DFT results

We ran DFT-r2SCAN on Ta2Nb2Ru (I4/mmm) and found that its unit-cell edge length a is 3.217 Å, its lattice parameter c is 16.40 Å, its mass per unit volume is 12.70 g cm⁻³, its mean nearest-neighbour distance is 2.781 Å and its shortest interatomic contact is 2.771 Å.